Computed values

| crystal | space group | system | theory | isomer shift against InSb (Sb) [mm/s] | quadrupole coupling (Sb) [mm/s] | field gradient Vzz (Sb) [×10²¹ V/m²] | field gradient's asymmetry (Sb) |
|---|---|---|---|---|---|---|---|
| tetragonal LaNiRhSnSb | P4/nmm, tetragonal | recoil-free γ-ray resonance absorption by antimony-121 | r²SCAN | 0.59 | 7.84 | -17.9 | 0.00 |
| rhombohedral Sr<sub>2</sub>ZnSbO<sub>6</sub> | R-3, rhombohedral | recoil-free γ-ray resonance absorption by antimony-121 | r²SCAN | 8.12 | -0.51 | 1.15 | 0.00 |
| orthorhombic AcSbO<sub>2</sub>Se | Cmcm, orthorhombic | recoil-free γ-ray resonance absorption by antimony-121 | r²SCAN | -4.50 | 10.43 | -23.8 | 0.16 |
| monoclinic Li<sub>3</sub>Mg<sub>2</sub>SbO<sub>6</sub> | C2/m, monoclinic | recoil-free γ-ray resonance absorption by antimony-121 | r²SCAN | 8.00 | -1.16 | 2.64 | 0.56 |